Computed values

Al3B5N5As3 in P3m1 by HSE06 → calculated band gap 0.00 eV
SrSc₂HfO₆ in R-3, rhombohedral by DD-RSH-CAM → calculated band gap 7.61 eV
Hf4SnS4Se6 in P3m1 by LC-ωPBE → calculated band gap 5.47 eV
Cs₄Li₃AgTi₂Te₈ in C2, monoclinic, (001)-plane biaxial strain: +1% by HSE06 → calculated band gap 2.10 eV
PtNiSi₂ in Pm, monoclinic, (001) in-plane biaxial strain of +1.6%, no out-of-plane cell relaxation by PBEsol → calculated band gap 0.00 eV
Ca₂Ni₃CuSnSi in P3m1, trigonal by r2SCAN+rVV10 → calculated band gap 0.00 eV
CaLaPd₂Si₄ in Amm2, orthorhombic by HSE12 → calculated band gap 0.00 eV
3R-molybdenum(IV) sulfide in R3m, rhombohedral by r2SCAN+rVV10 → calculated band gap 1.09 eV
ordered Ba₀.₅Sr₀.₅Sc₂O₄ in P-31m, trigonal by WC → calculated band gap 4.09 eV
BaCdAsF in P4/nmm, tetragonal by evGW0@PBEsol → calculated band gap 1.66 eV
PbLaFeSnO₆ in Pc, monoclinic by r2SCAN+rVV10 (remark: not the ground state) → calculated band gap 1.54 eV
Sc₂Al₃BN₆ in R3, rhombohedral by HSE06 → calculated band gap 4.56 eV